Computed values

Compound & Case & Theory & Remark & log10 of the per-bond transition state theory rate in s⁻¹ at 80 °C in 1 M etchant & log10 of the per-bond transition state theory rate in s⁻¹ at 160 °C in 1 M etchant \\
\hline
aqueous cleavage of the Si-N bond of Si(OSi(OH)3)(OH)2-NHSiH3 (a cluster model of nitride with silica on it) by water (helped by H3PO4) & explicit solvation by 3 further H2O, 1 mol dm⁻³ etchant, by an associative mechanism & ωB97M-V/C-PCM//B3LYP-D4 & this method missed its lab check; the change with temperature is unreliable; ωB97M-V's Si-N barriers are far below those from measured etch rates & 5.3 & 4.4 \\